First-principles data

AgCuAl [P3m1] | DFT-PBEsol | lattice constant a: 2.806 Å | lattice constant c: 6.402 Å | density: 7.549 g/cm³ | mean distance to the nearest neighbour: 2.600 Å | shortest distance between two atoms: 2.540 Å
Li2PdH4 [I4/mmm] | DFT-PBE | bulk modulus: 32 GPa
YAlSi [Cmcm], (100) face, 6.0 Å thick film | DFT-PBE | theoretical band gap: 0.00 eV
HfTiRuN3 [P3m1], neutral point defect Vac_Ru, supercell size: 24 atoms | DFT-PBEsol (remark: doubtful) | density of states within about 0.4 eV of the Fermi level: 0.316 states/eV per atom
ordered W0.6Mo0.4Si2 [C2/m], (001) face, 14.8 Å thick film | LDA (VWN) | density of states within about 0.2 eV of the Fermi level: 0.380 states/eV per atom
ordered W0.5Mo0.5N [P-3m1], (10-10) face, 9.8 Å thick film | DFT (LDA) | work function: 4.58 eV
fluorite-type Al2Cu, (110) face, 6.1 Å thick film | PBE+D4 (remark: doubtful: it includes the strain energy of another functional's geometry) | surface energy: 1.66 J/m2
wurtzite InSb [P6_3mc], (11-20) face, 4.7 Å thick film | DFT-PBE | electron affinity: 3.59 eV; vs experiment: InSb (zincblende, F-43m): electron affinity 4.59 eV (298 K)
Ga2AlN2P [P3m1] | DFT (LDA) | density of states within about 0.4 eV of the Fermi level: 0.065 states/eV per atom
HfTa2NbC4 [C2/m] | DFT-PBEsol (remark: without LO-TO splitting) | top optical phonon: 689 cm-1
α-Rh2O3, (0001) face, 9.4 Å thick film | WC | ionization energy: 4.88 eV
RuPdGe2 [P2_1] | DFT-PBEsol | shortest distance between two atoms: 2.466 Å
TiGeO4 [Cmmm] | DFT-PBEsol | volume: 9.9 Å³/atom
Cu2O [Pn-3m], (111) surface, 5.0 Å film | DFT-PBE | surface energy: 0.74 J/m2
Cd3S2Se [P3m1], neutral point defect Cd_i, 36-atom cell, μi = μi(pure element) | PBE+D3 | defect formation energy: 1.94 eV
CdHgPCl [Pmm2], Te substituting for P, 25% Te | DFT (LDA) | theoretical gap between filled and empty levels: 0.000 eV